First-principles data

According to DFT-PBEsol, CrMn2Ni (Fm-3m) (remark: doubtful) has a lowest zone-centre optic mode frequency (negative when imaginary) of 227.3 cm^-1.

At the DFT-PBEsol level, rutile-type zirconium oxide (P4_2/mnm) ((001) plane strained biaxially by +3%) shows a lowest zone-centre optic mode frequency (negative when imaginary) of 121.1 cm^-1, a direction-averaged lattice contribution to the thermal conductivity at room temperature of 11.38 W/(m K), a κ_L (⊥ c, 300 K) of 8.805 W/(m K), a lattice contribution to the c-axis thermal conductivity at room temperature of 16.54 W/(m K) and a mean κ_lat of the monoisotopic crystal at room temperature of 11.50 W/(m K). Measurements on unstrained ZrO2 (phase not stated) find a thermal conductivity of 2 W/(m K) (typical value) and a thermal conductivity of 2.1 W/(m K) (ceramic, 298 K).

According to DFT-PBEsol, MgZn4S3Te2 (R3m) has a lowest zone-centre optic mode frequency (negative when imaginary) of 23.45 cm^-1.

At the DFT-HSE06 level, Ba2AuAs (R-3m) shows a lowest zone-centre optic mode frequency (negative when imaginary) of 45.61 cm^-1.